Calculations on C13H9ClFNO [Cc, No. 9] with r2SCAN + spin-orbit coupling yield a valence spin splitting of 0.00 meV and a conduction spin splitting of 0.00 meV.

With r2SCAN + spin-orbit coupling, we obtain for La2SiAt2 [P-3m1, No. 164] a valence spin splitting of 0.00 meV, a valence spin splitting coefficient α of 0.00 eV Å, a conduction spin splitting of 0.00 meV and a conduction spin splitting coefficient α of 0.00 eV Å.

Calculations on Na3MoO3F3 [R3] with r2SCAN + spin-orbit coupling yield a valence spin splitting of 6 meV and a conduction spin splitting of 0.00 meV.

Calculations on SrSiP2 [C2/c, No. 15] with r2SCAN + spin-orbit coupling yield a valence spin splitting of 0.00 meV, a valence spin splitting coefficient α of 0.00 eV Å, a conduction spin splitting of 0.00 meV and a conduction spin splitting coefficient α of 0.00 eV Å.